| Formula | Symmetry | System | Functional | Remark | Result |
|---|---|---|---|---|---|
| NbW2Se2Te4 | P3m1, trigonal | - | hybrid DFT (HSE06) | - | near-Fermi-level density of states (DOS, window half-width ≈ 0.2 eV) 0.356 states/eV per atom |
| AgInGa5 | P4/mmm, tetragonal | biaxially strained by +1.2% in the (110) plane | DFT (r2SCAN) | - | near-Fermi-level density of states (DOS, window half-width ≈ 0.2 eV) 0.352 states/eV per atom; mean in-plane stress (negative in compression) -0.309 GPa |
| Hf3Sn2 | P4/mbm | - | optB86b-vdW | - | near-Fermi-level density of states (DOS, window half-width ≈ 0.2 eV) 0.739 states/eV per atom |
| PtVMoS6 | Cm | at 1 GPa | DFT (LDA) | - | near-Fermi-level density of states (DOS, window half-width ≈ 0.2 eV) 0.342 states/eV per atom |
| MnFe2CoNi | Fmm2, orthorhombic | ε = +2% along [010], all other strain components zero | HSE12s | - | near-Fermi-level density of states (DOS, window half-width ≈ 0.2 eV) 0.285 states/eV per atom; spin polarisation near the Fermi level -24.46 %; maximum local spin moment 3.758 Bohr magnetons |
| NbAg2 | P6/mmm, hexagonal | cell parameters taken from NbCu2 | DFT (r2SCAN) | - | near-Fermi-level density of states (DOS, window half-width ≈ 0.2 eV) 0.233 states/eV per atom; ⟨vF⟩ 7.464 10⁵ m/s; Voigt–Reuss–Hill shear modulus 151.1 GPa; modulus of elasticity (Hill average) 405.1 GPa; elastic stiffness c11 712.0 GPa; elastic stiffness c12 357.3 GPa |
| CaMnAlIn2 | P4/mmm, tetragonal | cell parameters taken from BaMnAlIn2 | DFT (r2SCAN) | doubtful | near-Fermi-level density of states (DOS, window half-width ≈ 0.2 eV) 0.391 states/eV per atom; maximum local spin moment 2.512 Bohr magnetons |
| ordered Hf0.5Ti2.5C2 | P3m1, trigonal | at p = 8 GPa | DFT (r2SCAN) | - | near-Fermi-level density of states (DOS, window half-width ≈ 0.2 eV) 0.293 states/eV per atom |